{"compound": "Al₂IrHf (010)", "space_group": "Cmcm", "system": "9.6 Å slab", "method": "r2SCAN", "surface energy [J/m²]": 1.99}
{"compound": "Li2HCl", "space_group": "R-3m", "system": "(11-20) surface, 5.0 Å film", "method": "LDA", "remark": "doubtful: it includes the strain energy of another functional's geometry", "surface energy [J/m²]": 0.52}
{"compound": "Pb₇S₃Se₄ (110)", "space_group": "C2/m", "system": "8.3 Å slab", "method": "TM", "remark": "doubtful: it includes the strain energy of another functional's geometry", "surface energy [J/m²]": 0.47}
{"compound": "Au₃Ca₂Sr (110)", "space_group": "P4/mmm", "system": "10.3 Å slab", "method": "PET-MAD-S 1.6 (machine-learned potential)", "surface energy [J/m²]": 0.65}
{"compound": "Ti₂AlKO₆ (100)", "space_group": "C2/c", "system": "8.4 Å slab", "method": "r2SCAN", "surface energy [J/m²]": 1.38}
{"compound": "Y5Sc4Rh4", "space_group": "I4/m", "system": "(110) surface, 8.3 Å film", "method": "HISS", "remark": "doubtful: it includes the strain energy of another functional's geometry", "surface energy [J/m²]": 1.19}
{"compound": "CoRu₅Sc₆ (001)", "space_group": "Immm", "system": "13.4 Å slab", "method": "vdW-DF-cx", "remark": "doubtful: it includes the strain energy of another functional's geometry", "surface energy [J/m²]": 2.29}
{"compound": "TiAg₂MgS₄ (100)", "space_group": "I4̄", "system": "5.6 Å slab", "method": "PBEsol", "surface energy [J/m²]": 0.39}